First-principles data

According to r2SCAN+rVV10, Ca$_{2}$SnSe$_{4}$ [Cmmm, #65] has a ΔE$_{f}$ of -1.47 eV per atom. At the r2SCAN level, Ra$_{3}$In$_{2}$O$_{5}$F$_{2}$ [I4/mmm, #139] shows a theoretical direct gap E$_{g}$^dir of 2.84 eV and a theoretical band gap including spin-orbit coupling of 2.10 eV. According to r2SCAN, BaSr(O$_{2}$)$_{2}$ [C2/m, #12] has an electron density-of-states effective mass of 2.6 mₑ, a conduction-band effective DOS at 300 K of 1.1e+20 per cm³, an energy offset of the second conduction band from the first of 0.68 eV, a hole effective mass m$_{p}$* of 3.1 mₑ, a hole DOS mass m$_{dh}$ of 7.5 mₑ and an effective DOS N$_{v}$ (T = 300 K) of 5.2e+20 per cm³. According to r2SCAN+rVV10, Cs$_{2}$SrPaSe$_{4}$ [P2/m, #10] has a V/N of 35.0 A^3/atom. According to r2SCAN+rVV10, C$_{24}$H$_{20}$I$_{2}$N$_{4}$O$_{10}$ [P$\bar{1}$, #2] has a hull distance of 327 meV per atom, an energy of cohesion of 4.96 eV per atom, a crystal density of 2.08 g/cm^3 and a formation energy per atom including spin-orbit coupling of -0.251 eV per atom. At the r2SCAN+rVV10 level, Na2BiInI6 [R3] shows a magnitude of C$_{Q}$(In) of 9.04 MHz and a highest ν$_{NQR}$(In) of 1.51 MHz. At the r2SCAN level, SrAg$_{4}$Sn$_{2}$ [P4$_{2}$/mnm, #136] shows an average Bader volume of Sr of 20.0 Å^3, an average Bader volume of Ag of 21.2 Å^3 and an average Bader volume of Sn of 27.4 Å^3. According to r2SCAN+U, Y$_{2}$Cr$_{2}$O$_{7}$ [C2/m, #12] has an average Bader volume of Y of 13.1 Å^3, an average Bader volume of Cr of 8.0 Å^3 and an average Bader volume of O of 16.3 Å^3. According to r2SCAN, Ta$_{2}$Co$_{2}$Au [P4/mbm, #127] has a minimum Ta–Co interatomic distance of 2.50 Å and a minimum Co–Au interatomic distance of 2.73 Å. At the r2SCAN + SOC level, Sc$_{3}$(SeO$_{3}$)$_{4}$F [P6$_{3}$, #173] shows a spin-orbit-induced spin splitting in the valence band of 6 meV, an α (VB spin splitting) of 0.08 eV Å and a conduction band spin-splitting energy of 30 meV. According to r2SCAN, Y$_{2}$Sc [C2/m, #12] has a shear modulus G of 29.4 GPa, a Young modulus of 72.5 GPa, a Poisson's ratio (μ) of 0.23, a crystal density of 4.04 g/cm^3, a B of 45.1 GPa and a universal anisotropy of 0.12. According to HSE06, Tl$_{2}$CdMnBr$_{6}$ [R$\bar{3}$, #148] has a theoretical direct gap E$_{g}$^dir of 3.01 eV and a theoretical band gap including spin-orbit coupling of 2.99 eV. At the r2SCAN level, CuPd4Se8 [R-3m] shows a minimum Pd–Se interatomic distance of 2.50 Å and a minimum Cu–Se interatomic distance of 2.59 Å. At the r2SCAN+rVV10 level, Cs2CdZnSb2 [Ibam] shows a theoretical band gap including spin-orbit coupling of 0.00 eV. At the r2SCAN level, K3WO3F3 [R3] shows a V/N of 17.1 A^3/atom. At the r2SCAN level, LaFeSi$_{2}$ [P2$_{1}$/m, #11] shows a fractional change in magnetic moment per fractional change in volume of 2.12 and a B of 93.8 GPa.